According to PBEsol ΔSCF on r²SCAN+rVV10 geometries, a Hf atom (bonded to 4 Cl, and to 2 F of the surface) of intact adsorbed HfCl4 on amorphous HfO2 with 6.7 F per nm² (coverage 0.84 per nm²) (remark: not checked against measurements; one small patch, and a learned potential made the glass; the surface is metastable, as it has a lower form; a bond of the surface opens; less sure for a transition metal in a compound) has a Hf 4f7/2 BE shift from Hf with 4 bonded Cl neighbors in HfCl<sub>4</sub> vapor of -1.47 eV.